| compound | space group | theory | remark | intrinsic thermopower along the most conductive direction at 600 K [μV K⁻¹] | intrinsic thermopower along the most conductive direction at 900 K [μV K⁻¹] | intrinsic Seebeck coefficient along the second most conductive axis at 600 K [μV K⁻¹] | intrinsic Seebeck coefficient along the second most conductive axis at 900 K [μV K⁻¹] | Seebeck coefficient S of the undoped material at 600 K along the principal axis of lowest conductivity [μV K⁻¹] | Seebeck coefficient S of the undoped material at 900 K along the principal axis of lowest conductivity [μV K⁻¹] |
|---|---|---|---|---|---|---|---|---|---|
| CuPSe4 | #15 | r2SCAN + SOC | The undoped crystal's own electrons and holes change the coefficient by 10 μV/K or more up to 10¹⁸ per cm³ at 600 K and up to 10²⁰ at 900 K, and the second set's often at heavier doping and lower temperature too. Those values, of which some even have their sign reversed, hang on the gap, and on giving electrons and holes the same relaxation time. r2SCAN usually makes a gap too narrow. HSE06 gives these bands a gap of 1.24 eV | -604 | -428 | -321 | -259 | 246 | 201 |